First-principles data

According to transition-state theory on rev-vdW-DF2//r2SCAN+rVV10 (no better than guessing on published processes), the initial uptake of PCl3 with no inhibitor on Ge(100)-(2×1), with one H on each dimer atom versus amorphous SiO2 with 4.1 OH per nm² (precursor at 10 Pa) (remark: this method missed its lab check on sticking probabilities; first steps on ideal surfaces, not a film's selectivity; one patch of a glass that a learned potential made; the limits are for a further step that takes 1 s or no time; the slab has a lower form; this approach missed its lab check on selectivity; uptake on H-terminated Ge may be too low) has a lower limit of log₁₀[r_uptake(H-terminated Ge)/r_uptake(SiO2)] at 400 °C of -7.4, a lower limit of log₁₀[r_uptake(H-terminated Ge)/r_uptake(SiO2)] at 500 °C of -8.1, a lower limit of log₁₀[r_uptake(H-terminated Ge)/r_uptake(SiO2)] at 600 °C of -8.6, a high end of the range of log10(rate of uptake on Ge with H termination / rate on SiO2) at 400 °C of 0.6, a high end of the range of log10(rate of uptake on Ge with H termination / rate on SiO2) at 500 °C of 0.6 and a high end of the range of log10(rate of uptake on Ge with H termination / rate on SiO2) at 600 °C of 0.6.